Computed values

K2CoNiF6 (P4/mmm, tetragonal), +0.5% biaxial strain in the (001) plane | MACE-MPA-0 (machine-learned potential) | strain energy 0.255 meV per atom | ⟨σ∥⟩ (tension positive) 0.574 GPa
LiBiPb2O6 (P4/mmm, tetragonal) | DFT-LDA (remark: doubtful) | mean density of states in a window of roughly ±0.2 eV centred on EF 0.093 states/eV per atom
C (R-3) | DFT (PBEsol) | C33 926.3 GPa | C44 478.9 GPa | Poisson's ratio (Hill) 0.049 | empirical Vickers hardness estimate 75.36 GPa | speed of sound (longitudinal, polycrystalline) 17.11 km/s | aggregate shear-wave velocity VS 11.79 km/s; vs measured: C (diamond, Fd-3m): Poisson's ratio = 0.07 (298 K), Vickers hardness = 10000 kgf/mm², longitudinal speed of sound = 18.1 km/s (298 K), transverse speed of sound = 12.3 km/s (derived from measured elastic constants)
ordered In0.5Ga0.5 (Pm-3m, cubic) | DFT-LDA | mean density of states in a window of roughly ±0.2 eV centred on EF 0.396 states/eV per atom
Pb2GaVO6 (P4/mmm), at 12 GPa | DFT (PBE) | lattice constant a 3.832 Å | c lattice constant 7.701 Å | theoretical density 9.265 g/cm3 | mean NN distance 2.030 Å | shortest Pb–neighbor distance in the first coordination shell 2.629 Å | d_max from Pb to its first coordination shell 2.807 Å
PSe (P-3m1), +2.25% uniaxial strain along [11-20], other dimensions held | PET-OMat-S+D3(BJ) (machine-learned potential) | strain energy 2.533 meV per atom | stress along the uniaxial loading direction (positive for tension) 1.792 GPa
tetragonal YOCl (P4/nmm), +3% biaxial strain in the (110) plane | DFT (PBEsol) | calculated band-gap energy 4.74 eV
ordered In0.5GaAl0.5O3 (R3, rhombohedral) | PBE0@PBE | calculated band-gap energy 4.66 eV
RuNiGe2 (Pmc21) | DFT-LDA (remark: doubtful) | mean density of states in a window of roughly ±0.2 eV centred on EF 0.203 states/eV per atom
Cu3In2AlO6 (C2/m), +1% uniaxial strain along [100] | DFT (PBEsol) | lattice constant a 11.69 Å | lattice constant b 3.127 Å | c lattice constant 9.340 Å | theoretical density 6.035 g/cm3 | mean NN distance 1.902 Å | shortest O–neighbor distance in the first coordination shell 1.812 Å
Sr2ZrRuO6 (C2/m) | DFT (PBEsol) | net spin moment 0.20 μ_B/atom
CsRbSr2Cl6 (Amm2) | r2SCAN meta-GGA | cell volume per atom 33.3 Å^3/atom
ZrSiTe (P4/nmm), -1% uniaxial strain along [110] | r²SCAN+rVV10 (remark: doubtful: it relaxed to a cell whose proportions differ from the given one's by over 8%; without LO-TO splitting) | ω_max(Γ) 340 cm^-1
NiCoO2 (R-3m, rhombohedral) | DFT (PBEsol) | Fermi-surface average of vF 2.290 10⁵ m/s
Na2TaNO6 (R32) | DFT (PBEsol) | theoretical density 3.880 g/cm3 | mean NN distance 1.679 Å | lattice constant a 5.601 Å | c lattice constant 15.92 Å | average nearest-neighbor distance at the 3-coordinate Ta site 1.806 Å
ordered Na0.5Li1.5S (Fd-3m, cubic) | DFT-LDA (remark: without LO-TO splitting) | ω_max(Γ) 543 cm^-1